Computed values

## monoclinic Mo₆Ta₂Se₁₅Cl (#8)
r²SCAN+D3(BJ) results
cell parameter a: 11.56 Å
length of lattice vector b: 6.675 Å
unit cell dimension c: 12.72 Å

## trigonal Co₈NbTa₃ (#156), Fe at the Co position (site 3 of 4), 1 of 24 replaced
PBEsol results
cell parameter a: 4.706 Å
unit cell dimension c: 7.651 Å
⟨d⟩ from the doped site to its 6 NNs: 2.335 Å
change in average atomic volume: 0.126 %

## tetragonal Li₄SSe (#123), Cl at the S position, 1 of 4 replaced
r2SCAN results
cell parameter a: 4.141 Å
unit cell dimension c: 5.851 Å
change in average atomic volume: 1.559 %

## TiMo6Al (C2/m)
r2SCAN results
cell parameter a: 9.891 Å
length of lattice vector b: 3.157 Å
unit cell dimension c: 8.860 Å

## tetragonal Rh₂HfY₂ (#127)
r2SCAN results
cell parameter a: 7.029 Å
unit cell dimension c: 4.366 Å
density ρ: 8.655 g/cm3
mean nearest-neighbour (NN) spacing: 2.779 Å
shortest nearest-neighbor distance: 2.713 Å

## monoclinic CdMgSSe (#6)
r2SCAN results
cell parameter a: 5.891 Å
length of lattice vector b: 4.175 Å
unit cell dimension c: 8.352 Å

## trigonal ZnAg₆Ca₂ (#164), Ni at the Ag position, 1 of 18 replaced
r2SCAN results
cell parameter a: 5.786 Å
unit cell dimension c: 6.180 Å
⟨d⟩ from the doped site to its 10 NNs: 2.815 Å
change in average atomic volume: -1.838 %

## monoclinic AlGa₂B₂P₅ (#8), Ge at the Ga position (site 2 of 2), 1 of 10 replaced
r2SCAN results
cell parameter a: 12.02 Å
length of lattice vector b: 3.570 Å
unit cell dimension c: 8.790 Å
⟨d⟩ from the doped site to its 4 NNs: 2.343 Å
change in average atomic volume: -0.124 %

## hexagonal Fr₃OI (#194), N at the O position, 1 of 6 replaced
r2SCAN results
cell parameter a: 8.331 Å
unit cell dimension c: 7.315 Å
⟨d⟩ from the doped site to its 6 NNs: 2.989 Å
change in average atomic volume: 0.692 %

## Rh3Co (P63/mmc), Pt substituting for Rh, 1 in 18
r2SCAN results
cell parameter a: 5.344 Å
unit cell dimension c: 4.301 Å
⟨d⟩ from the doped site to its 12 NNs: 2.675 Å
change in average atomic volume: 0.476 %

## monoclinic Al₂PSb (#8)
HSE06 results
cell parameter a: 13.63 Å
length of lattice vector b: 4.111 Å
unit cell dimension c: 11.62 Å
conventional unit cell angle β: 115.2 °

## monoclinic TaHfSe₂Te₂ (#12)
r²SCAN+D3(BJ) results
cell parameter a: 26.98 Å
length of lattice vector b: 3.708 Å
unit cell dimension c: 6.440 Å
density ρ: 8.197 g/cm3
mean nearest-neighbour (NN) spacing: 2.681 Å
conventional unit cell angle β: 103.7 °